First-principles data

bare Ru(0001), reaction RuO4 → RuO3* + O* at a full inhibitor layer of hexanethiol (bound by HexSH → C6H13S* + ½ H2; 5.7 per nm²), less one molecule per cell,, 1.57 nm² cell by rev-vdW-DF2//r2SCAN+rVV10 (remark: not checked against measurements) => reaction energy before product desorption, relative to the separated reactants -3.89 eV
the reaction MoO2Br2* + AlH3* → AlH3Br* + MoO2Br* on Mo(110) by RPBE//rev-vdW-DF2 (remark: this method puts whole depositions too far uphill; a bond is so stretched that an adsorbate may be little more than its pieces) => reaction energy relative to isolated adsorbed species, without coadsorbate interactions 0.04 eV